DFT results

Q: What does HSE06 give for a defect pair of substitutional Zn on the Al site and substitutional C on the O site in α-Al2O3 in R-3c, rhombohedral (charge 0, spin 1/2, about C1 symmetry, nucleus: O with 4 Al at 1.83 to 1.98 Å, 2.5 Å from the atom with the most spin) (remark: this charge is never the stable one)?
A: The PAW-sphere p spin population of the atom is 0.043 electrons.

Q: What does HSE06 give for a defect pair of substitutional Zr on the Hf site and substitutional Ba on the Hf site in m-HfO2 (charge -1, spin 1/2, about C1 symmetry, nucleus: O with 1 O at 2.04 Å and 4 Hf at 2.12 to 2.74 Å, with the most spin) (remark: this charge is never the stable one)?
A: The PAW-sphere p spin population of the atom is 0.448 electrons.